## Ga<sub>2</sub>SeTe<sub>2</sub> (space group No. 9), phosphorus dopant on a selenium site, substitution level 1/6
HSE06 hybrid DFT results
remark: doubtful: it includes the strain energy of another functional's geometry
substitution energy E<sub>sub</sub>: 1.82 eV

## Y<sub>2</sub>IrRh (space group No. 225), silver dopant on an iridium site, substitution level 1/8
r²SCAN+SOC results
substitution energy E<sub>sub</sub>: 1.19 eV

## BH<sub>3</sub>S (space group No. 26), selenium dopant on a sulfur site, substitution level 1/12
optB88-vdW results
remark: doubtful: it includes the strain energy of another functional's geometry
substitution energy E<sub>sub</sub>: 0.86 eV

## nine-layer rhombohedral BaRuO<sub>3</sub>, bismuth dopant on a barium site (site 2 of 2), substitution level 1/6
DFT (PBEsol) results
substitution energy E<sub>sub</sub>: 4.72 eV

## ZnReF<sub>6</sub> (space group No. 148), silver dopant on a zinc site, substitution level 1/4
MACE-MPA-0 (machine-learned potential) results
substitution energy E<sub>sub</sub>: 2.24 eV

## TaNb<sub>2</sub>CN<sub>2</sub> (space group No. 187), zirconium dopant on a niobium site (next to 3 C and 3 N), substitution level 1/16
r²SCAN+SOC results
remark: doubtful: it includes the strain energy of another functional's geometry
substitution energy E<sub>sub</sub>: -0.58 eV

## Zr<sub>2</sub>CrIr<sub>2</sub>CuAl<sub>2</sub> (space group No. 115), indium dopant on an iridium site (site 2 of 2), substitution level 1/8
MACE-MPA-0 (machine-learned potential) results
substitution energy E<sub>sub</sub>: 2.44 eV

## TiPt<sub>3</sub>S<sub>8</sub> (space group No. 164), antimony dopant on a platinum site (site 1 of 2), substitution level 1/12
r²SCAN+D3(BJ) results
substitution energy E<sub>sub</sub>: 1.03 eV

## Cd<sub>2</sub>Zn<sub>4</sub>S<sub>3</sub>Se<sub>3</sub> (space group No. 6), gold dopant on a zinc site (site 1 of 4), substitution level 1/8
DFT-LDA results
remark: doubtful: it includes the strain energy of another functional's geometry
substitution energy E<sub>sub</sub>: 2.39 eV

## Pt2Sn3 (space group R-3c), Bi substituting for Sn, 1 in 18
r²SCAN+SOC results
remark: doubtful: it includes the strain energy of another functional's geometry
substitution energy E<sub>sub</sub>: 0.57 eV

## LaAg2Al2 (space group Cmme), Au substituting for Ag (4-fold site), 1 in 12
r2SCAN meta-GGA results
substitution energy E<sub>sub</sub>: -1.03 eV

## PdCuGaO<sub>4</sub> (space group No. 74), tin dopant on a palladium site, substitution level 1/4
HSE06 hybrid DFT results
substitution energy E<sub>sub</sub>: -3.33 eV

## CuSiO3 (space group Pmma), Se substituting for O (2-fold site), 1 in 18
rVV10 results
remark: not the ground state
substitution energy E<sub>sub</sub>: 4.15 eV

## alpha-Na<sub>2</sub>UO<sub>4</sub>, strontium dopant on a sodium site, substitution level 1/8
DFT (PBEsol) results
substitution energy E<sub>sub</sub>: -2.12 eV

## Ca6Sn2O (space group Fm-3m), Mn substituting for Sn, 1 in 8
optPBE-vdW results
remark: doubtful
substitution energy E<sub>sub</sub>: 3.99 eV

## La<sub>5</sub>Cu<sub>2</sub>Bi (space group No. 140), yttrium dopant on a lanthanum site (12-fold site), substitution level 1/20
HSE06 hybrid DFT results
remark: doubtful: the cells may differ in a second way, such as a distortion that only some of them made, so their differences needn't come from the stated change
substitution energy E<sub>sub</sub>: -0.05 eV